| compound | space group | method | shear modulus (VRH average) [GPa] | VRH Young's modulus [GPa] | maximum phonon frequency at Γ (simulation cell) [cm⁻¹] | ΔH_mix relative to BaO (P63/mmc) and SrO (P63/mmc) [meV atom⁻¹] | Poisson's ratio (Voigt–Reuss–Hill average) | polycrystalline P-wave velocity [km/s] |
|---|---|---|---|---|---|---|---|---|
| BaSr2O3 | Cmcm | MACE-MPA-0 (machine-learned potential) | 35.92 | 92.05 | 417.0 | 19.06 | 0.281 | 4.737 |